With r2SCAN, we obtain for interstitial O at the Σ7 (321)[-111] symmetric tilt grain boundary in bcc W (one O atom per 0.38 nm² of boundary, pulled along its normal at 0 K with the lateral lattice held, 60-site bicrystal 5.5 Å across at its narrowest with boundaries 13 Å apart, strain counted from the clean bicrystal's length) (remark: not fully relaxed) a largest void radius at 18% strain (measured to the nearest nucleus) of 3.2 angstrom and a maximum interatomic lateral slip at 18% strain of 2.0 angstrom.